ZrSi2Ge (space group I4/mmm, No. 139) / PBEsol (remark: without LO-TO splitting) / top zone-centre optical mode: 254 1/cm
iridarsenite (IrAs2) / r2SCAN (remark: without LO-TO splitting) / top zone-centre optical mode: 319 1/cm
potassium thallium sulfide KTlS5 (space group Cm, No. 8), at the lattice parameters of RbTlS5 / PBEsol (remark: without LO-TO splitting) / top zone-centre optical mode: 476 1/cm
La2Ru2Zn (space group Immm) / MACE-MPA-0 (machine-learned potential) (remark: without LO-TO splitting) / top zone-centre optical mode: 199 1/cm
Sr2Zn2O2SeTe (space group P3m1, No. 156) / r2SCAN (remark: without LO-TO splitting) / top zone-centre optical mode: 593 1/cm
Zr2CuAs4 (space group P-4m2) / PBEsol (remark: without LO-TO splitting) / top zone-centre optical mode: 247 1/cm
BiSbO3 (space group Pna21, No. 33) / PBEsol (remark: without LO-TO splitting) / top zone-centre optical mode: 635 1/cm
Ca4AsSeSCl (space group I-4m2), +1% uniaxial strain along [100] / r2SCAN+D3(BJ)-ATM (remark: without LO-TO splitting) / top zone-centre optical mode: 235 1/cm